First-principles data

SrCaAg (110) surface [C2/m, No. 12], 12.1 Å thick layer by r2SCAN+D3(BJ) => work function φ 2.50 eV